At the DFT (r2SCAN) level, hexagonal Cu1 S2 Sc1 (P6₃mc) shows a magnetic moment of 0.0 μB/atom.